DFT results

SrNbPS₆ (space group P312, trigonal) by DFT-LDA → enthalpy of formation -0.90 eV atom⁻¹
CaHf₂O₅ (space group Cmcm, orthorhombic) by DFT (r2SCAN) → enthalpy of formation -3.76 eV atom⁻¹
Ga₆N₂As₃Sb (space group P3m1, trigonal) by PBEsol+D3 → enthalpy of formation -0.12 eV atom⁻¹
In₆Ga₂Te₃Se₅ (space group Pm, monoclinic) by DFT (PBE) (remark: doubtful: it includes the strain energy of another functional's geometry) → enthalpy of formation -0.43 eV atom⁻¹
HfZr₂GeO₈ (space group P2/m, monoclinic) by DFT (PBEsol) → enthalpy of formation -2.92 eV atom⁻¹
silver gallium oxide (AgGaO₂) (space group P3m1, trigonal) by DFT (r2SCAN) → enthalpy of formation -1.08 eV atom⁻¹
TaC (space group P63/mmc) by DFT (r2SCAN) → enthalpy of formation -0.59 eV atom⁻¹; vs observed: TaC (Fm-3m): formation enthalpy -35 kcal/mol (298 K)
FeMnB₂ (space group Amm2, orthorhombic) by SevenNet-0 (machine-learned potential) → enthalpy of formation -0.42 eV atom⁻¹
MoReS₂Se₂ (space group P3m1, trigonal) by DFT (PBEsol) (remark: doubtful: it includes the strain energy of another functional's geometry) → enthalpy of formation -0.51 eV atom⁻¹
Cd₂AsCl (space group R3m, rhombohedral) by SevenNet-l3i5+D3(BJ) (machine-learned potential) → enthalpy of formation -0.37 eV atom⁻¹
W₂Ta₂GeSi₇ (space group Pm, monoclinic) by DFT (PBE) → enthalpy of formation -0.33 eV atom⁻¹
InGaTe₂ (space group I222, orthorhombic) by PET-MAD-S 1.6 (machine-learned potential) → enthalpy of formation -0.32 eV atom⁻¹